Simulation summary

| Compound | Space group | Case | Theory | Remark | Result | measured |
|---|---|---|---|---|---|---|
| LiAuS | No. 70 | Cd replacing Li (Cd_Li), substitution level 1/8 | r2SCAN+D4 | doubtful: the moment doesn't fit the electron count, so bands are partly filled on this k-mesh | net spin moment of the cell 0.778 μB; largest spin moment on one atom 0.130 μB | - |
| Ir2B3(1 0 0) surface | No. 12 | thickness t = 15.7 Å | optB88-vdW | - | work function 5.28 eV | - |
| PtMo3Te2Se6 | Pm | - | DFT (PBE) | - | calculated band gap 0.00 eV | - |
| YSc3O6 | No. 146 | neutral Sc vacancy (V_Sc) (site 3 of 3), relative to the pure elements, supercell of 40 atoms | PET-OMat-S (machine-learned potential) | - | formation energy 12.77 eV | - |
| KI | - | slab cut parallel to the (001) plane, ~11 Å thick, outermost K replaced by Na | HSE06@PBE | - | calculated band gap 4.24 eV | - |
| ScGe2SbSe5 | P3m1 | sheet, 1 layer | HSEsol | - | calculated band gap 1.06 eV | - |
| Na3BiO4 | No. 65 | N replacing O (N_O) (6-fold site), doped with 25% nitrogen, biaxially strained by -0.8% in the ordered crystal's own (001) plane | DFT-LDA | - | net spin moment of the cell 1 μB; largest spin moment on one atom 0.622 μB | - |
| Li4Ta3NbO12 | No. 146 | - | MACE-MPA-0 (machine-learned potential) | - | volume 10.9 Å³/atom | - |
| SnSiGe2 | P-4m2 | - | DFT-LDA | - | calculated gap between filled and empty levels 0.000 eV | - |
| K4Pb2P2BrCl | Immm | - | PW91 | doubtful: the k-mesh, or the interpolation on it, may be too coarse | volume 35.6 Å³/atom | - |
| Cd2ZnHgTe4 | No. 8 | - | DFT (r2SCAN) | - | shear modulus (Hill average) 15.98 GPa; Young's modulus (Hill average) 42.57 GPa; highest zone-centre vibration of the computed cell 169.5 cm⁻¹; energy of mixing from CdHgTe2 and CdZnTe2 in the Cm structure 4.942 meV/atom; Poisson's ratio (Hill average) 0.332; longitudinal speed of sound in a polycrystal 3.200 km/s | - |
| NaSbSeTe | No. 31 | neutral Na vacancy (V_Na), supercell size: 32 atoms | PBEsol+D3 | doubtful: the k-points may have missed a band edge, or a crossing of bands | calculated widest gap near the Fermi level 0.261 eV; calculated gap between filled and empty levels 0.000 eV | - |
| MgCu2-type ZrV2 | - | Ti replacing Zr (Ti_Zr), substitution level 1/8 | DFT (PBEsol) | - | density of states within about 0.4 eV of the Fermi level 1.791 states/eV per atom | - |
| NbO2 | No. 194 | - | PBE+D3(BJ) | - | calculated band gap 0.00 eV | NbO2 (I41/a): band gap 0.88 eV |
| Ni3S4 | No. 141 | neutral Ni antisite on the S site (Ni_S), supercell size: 28 atoms | DFT (r2SCAN) | - | density of states within about 0.4 eV of the Fermi level 0.512 states/eV per atom | - |
| Ga3Al2PAs4(11-20) surface | No. 160 | thickness t = 8.1 Å | PBE+D3(BJ) | - | ionization potential 5.13 eV | - |